Formula; Space group; System; Theory; Result
TiTaW2; F-43m; -; vdW-DF2; "electronic DOS in a window of about ±0.2 eV centered on the Fermi energy 1.136 states/eV per atom; avg. Fermi velocity vF 5.202 10⁵ m/s"
PbGeSi4; P3m1; -; DFT-r2SCAN; electronic DOS in a window of about ±0.2 eV centered on the Fermi energy 0.073 states/eV per atom
Zr2RuPd; Fm-3m; -; MS2; "electronic DOS in a window of about ±0.2 eV centered on the Fermi energy 0.805 states/eV per atom; avg. Fermi velocity vF 4.410 10⁵ m/s"
Mo2Ge3; I4/mmm; -; DFT (LDA); electronic DOS in a window of about ±0.2 eV centered on the Fermi energy 0.594 states/eV per atom
β1-Ni3Si; -; -; DFT-PBEsol; "electronic DOS in a window of about ±0.2 eV centered on the Fermi energy 0.555 states/eV per atom; avg. Fermi velocity vF 1.504 10⁵ m/s"
MgIr3; Imm2; -2.25% isotropic strain within the (001) plane; DFT-HSE06; "electronic DOS in a window of about ±0.2 eV centered on the Fermi energy 0.337 states/eV per atom; avg. Fermi velocity vF 7.467 10⁵ m/s; strain energy per atom 26.60 meV/atom; half-trace of the in-plane stress tensor (compression negative) -13.78 GPa"
LaN; P6_3/mmc; -; WC; electronic DOS in a window of about ±0.2 eV centered on the Fermi energy 0.099 states/eV per atom
NiAl5; C2/m; -; DFT-HSE06; electronic DOS in a window of about ±0.2 eV centered on the Fermi energy 0.309 states/eV per atom
Rh4Ni; I4/m; external pressure of 10 GPa; DFT-r2SCAN; electronic DOS in a window of about ±0.2 eV centered on the Fermi energy 1.379 states/eV per atom
NiSn; P6_3/mmc; -0.75% uniaxial deformation along [0001]; HSEsol; "electronic DOS in a window of about ±0.2 eV centered on the Fermi energy 0.371 states/eV per atom; avg. Fermi velocity vF 9.882 10⁵ m/s; strain energy per atom 0.572 meV/atom; uniaxial stress (+ tensile, − compressive) -1.218 GPa"
TaTiMoS6; P3m1; -; DFT (LDA); electronic DOS in a window of about ±0.2 eV centered on the Fermi energy 0.473 states/eV per atom
Zn2Sc2Zr; I4/mmm; -; DFT-HSE06; "electronic DOS in a window of about ±0.2 eV centered on the Fermi energy 0.499 states/eV per atom; Hill shear modulus 52.72 GPa; Young's modulus E in the Hill approximation 128.0 GPa; single-crystal elastic constant C11 139.3 GPa; single-crystal elastic constant C12 20.29 GPa; single-crystal elastic constant C13 57.79 GPa"